Simulation summary

According to DD-r2SCAN, a sulfur–vacancy defect pair (S_O–v_O) in alpha-Al₂O₃ (in the most stable geometry along its diffusion pathway) (remark: a rival form or path lies close; not checked against measurements) has an algebraically smallest eigenvalue of Pij, the elastic dipole tensor, in the 0 charge state (positive if the crystal expands) of 14.9 eV, a P2 (q = 0), elastic dipole tensor eigenvalue with P1 ≤ P2 ≤ P3 (positive for expansion) of 19.5 eV and a highest principal component of the elastic dipole tensor, P_max (charge state 0, positive for expansion of the host) of 29.8 eV.
According to DD-r2SCAN, Zr on Si's site next to a vacancy of Si in alpha-quartz SiO2 (space group P3221) (in its lowest form at each charge) (remark: the supercell may bias an open shell's anisotropy; depends on the cell's size; not checked against measurements) has a lowest diagonal component of the elastic dipole tensor in its principal axes, for charge state -1 and a Fermi level at the valence band edge (positive if it swells the crystal) of -9.7 eV, a middle principal elastic dipole moment at charge -1, Fermi level at VBM (sign convention: positive expands the crystal) of 4.3 eV and an elastic dipole tensor, max. principal value (q = -1, EF at VBM, > 0 for expansion) of 11.6 eV.
According to PBEsol, nickel at an interstitial site in cubic CaF₂ (in the most stable geometry along its diffusion pathway) (remark: not checked against measurements) has an algebraically smallest eigenvalue of Pij, the elastic dipole tensor, in the 0 charge state (positive if the crystal expands) of 7.2 eV, a P2 (q = 0), elastic dipole tensor eigenvalue with P1 ≤ P2 ≤ P3 (positive for expansion) of 13.0 eV and a highest principal component of the elastic dipole tensor, P_max (charge state 0, positive for expansion of the host) of 16.8 eV.
At the DD-r2SCAN level, Cd on Ga's site next to S on N's site in wurtzite GaN (space group P63mc) (in its lowest form at each charge) (remark: not checked against measurements) shows a lowest diagonal component of the elastic dipole tensor in its principal axes, for charge state +1 and a Fermi level at the valence band edge (positive if it swells the crystal) of 23.4 eV, a middle principal elastic dipole moment at charge +1, Fermi level at VBM (sign convention: positive expands the crystal) of 26.6 eV and an elastic dipole tensor, max. principal value (q = +1, EF at VBM, > 0 for expansion) of 29.3 eV.
According to r²SCAN, a lithium–titanium defect pair (Li_Mg–Ti_Mg) in MgO (space group Fm3̄m, No. 225) (most stable geometry for each charge state) (remark: the supercell may bias an open shell's anisotropy; not checked against measurements) has a lowest diagonal component of the elastic dipole tensor in its principal axes, for charge state -1 and a Fermi level at the valence band edge (positive if it swells the crystal) of 2.9 eV, a middle principal elastic dipole moment at charge -1, Fermi level at VBM (sign convention: positive expands the crystal) of 3.3 eV and an elastic dipole tensor, max. principal value (q = -1, EF at VBM, > 0 for expansion) of 5.4 eV.
At the DD-r2SCAN level, a boron–sulfur defect pair (B_Ge–S_Ge) in diamond-cubic Ge (most stable geometry for each charge state) shows an algebraically smallest eigenvalue of Pij, the elastic dipole tensor, in the 0 charge state (positive if the crystal expands) of -11.8 eV, a P2 (q = 0), elastic dipole tensor eigenvalue with P1 ≤ P2 ≤ P3 (positive for expansion) of -11.4 eV and a highest principal component of the elastic dipole tensor, P_max (charge state 0, positive for expansion of the host) of -1.6 eV.
At the r²SCAN level, an yttrium–yttrium defect pair (Y_La–Y_La) in hexagonal La₂O₃ (space group P3̄m1, No. 164) (most stable geometry for each charge state) (remark: not checked against measurements) shows an algebraically smallest eigenvalue of Pij, the elastic dipole tensor, in the 0 charge state (positive if the crystal expands) of -12.7 eV, a P2 (q = 0), elastic dipole tensor eigenvalue with P1 ≤ P2 ≤ P3 (positive for expansion) of -12.7 eV and a highest principal component of the elastic dipole tensor, P_max (charge state 0, positive for expansion of the host) of -8.8 eV.
At the DD-r2SCAN level, a magnesium–nitrogen defect pair (Mg_Sc–N_O) in cubic Sc₂O₃ (most stable geometry for each charge state) (remark: the supercell may bias an open shell's anisotropy; not checked against measurements) shows a lowest diagonal component of the elastic dipole tensor in its principal axes, for charge state +3 and a Fermi level at the valence band edge (positive if it swells the crystal) of 5.4 eV, a middle principal elastic dipole moment at charge +3, Fermi level at VBM (sign convention: positive expands the crystal) of 8.5 eV and an elastic dipole tensor, max. principal value (q = +3, EF at VBM, > 0 for expansion) of 12.4 eV.
At the DD-r2SCAN level, an aluminum–fluorine defect pair (Al_Y–F_O) in cubic Y₂O₃ (space group Ia3̄, No. 206) (most stable geometry for each charge state) (remark: the supercell may bias an open shell's anisotropy; not checked against measurements) shows an algebraically smallest eigenvalue of Pij, the elastic dipole tensor, in the 0 charge state (positive if the crystal expands) of -13.4 eV, a P2 (q = 0), elastic dipole tensor eigenvalue with P1 ≤ P2 ≤ P3 (positive for expansion) of -9.8 eV and a highest principal component of the elastic dipole tensor, P_max (charge state 0, positive for expansion of the host) of -7.8 eV.
At the r²SCAN level, Be on B's site next to C on As's site in cubic BAs (space group F-43m) (in its lowest form at each charge) (remark: the pair may not be bound; not checked against measurements) shows a lowest diagonal component of the elastic dipole tensor in its principal axes, for charge state -2 and a Fermi level at the valence band edge (positive if it swells the crystal) of -10.5 eV, a middle principal elastic dipole moment at charge -2, Fermi level at VBM (sign convention: positive expands the crystal) of -10.5 eV and an elastic dipole tensor, max. principal value (q = -2, EF at VBM, > 0 for expansion) of -7.2 eV.
According to r²SCAN, a niobium–vacancy defect pair (Nb_Zr–v_O) in monoclinic ZrO₂ (space group P2₁/c, No. 14) (most stable geometry for each charge state) (remark: the supercell may bias an open shell's anisotropy; not checked against measurements) has an algebraically smallest eigenvalue of Pij, the elastic dipole tensor, in the 0 charge state (positive if the crystal expands) of -5.9 eV, a P2 (q = 0), elastic dipole tensor eigenvalue with P1 ≤ P2 ≤ P3 (positive for expansion) of -3.7 eV and a highest principal component of the elastic dipole tensor, P_max (charge state 0, positive for expansion of the host) of -2.8 eV.
At the HSE06 level, an oxygen–tin defect pair (O_C–Sn_C) in diamond (C) (most stable geometry for each charge state) shows a lowest diagonal component of the elastic dipole tensor in its principal axes, for charge state +1 and a Fermi level at the valence band edge (positive if it swells the crystal) of 34.5 eV, a middle principal elastic dipole moment at charge +1, Fermi level at VBM (sign convention: positive expands the crystal) of 51.3 eV and an elastic dipole tensor, max. principal value (q = +1, EF at VBM, > 0 for expansion) of 72.5 eV.
According to HSE06, Al on Si's site next to B on C's site in 3C-SiC (space group F-43m) (in its lowest form at each charge) (remark: the pair may not be bound; not checked against measurements) has a lowest diagonal component of the elastic dipole tensor in its principal axes, for charge state -2 and a Fermi level at the valence band edge (positive if it swells the crystal) of 12.8 eV, a middle principal elastic dipole moment at charge -2, Fermi level at VBM (sign convention: positive expands the crystal) of 13.7 eV and an elastic dipole tensor, max. principal value (q = -2, EF at VBM, > 0 for expansion) of 13.7 eV.
At the r²SCAN level, F on O's site next to Fe on Ga's site in β-Ga2O3 (space group C2/m) (in its lowest form at each charge) (remark: the pair may not be bound; the supercell may bias an open shell's anisotropy; not checked against measurements) shows a lowest diagonal component of the elastic dipole tensor in its principal axes, for charge state +2 and a Fermi level at the valence band edge (positive if it swells the crystal) of -2.9 eV, a middle principal elastic dipole moment at charge +2, Fermi level at VBM (sign convention: positive expands the crystal) of 0.7 eV and an elastic dipole tensor, max. principal value (q = +2, EF at VBM, > 0 for expansion) of 6.0 eV.
At the DD-r2SCAN level, an indium–indium defect pair (In_Hf–In_Hf) in m-HfO₂ (most stable geometry for each charge state) (remark: not checked against measurements) shows an algebraically smallest eigenvalue of Pij, the elastic dipole tensor, in the 0 charge state (positive if the crystal expands) of 1.6 eV, a P2 (q = 0), elastic dipole tensor eigenvalue with P1 ≤ P2 ≤ P3 (positive for expansion) of 8.8 eV and a highest principal component of the elastic dipole tensor, P_max (charge state 0, positive for expansion of the host) of 14.7 eV.
According to DD-r2SCAN, a titanium–vacancy defect pair (Ti_Hf–v_Hf) in HfSiO₄ (space group I4₁/amd, No. 141) (most stable geometry for each charge state) (remark: not checked against measurements) has an algebraically smallest eigenvalue of Pij, the elastic dipole tensor, in the 0 charge state (positive if the crystal expands) of -13.5 eV, a P2 (q = 0), elastic dipole tensor eigenvalue with P1 ≤ P2 ≤ P3 (positive for expansion) of -4.6 eV and a highest principal component of the elastic dipole tensor, P_max (charge state 0, positive for expansion of the host) of -0.9 eV.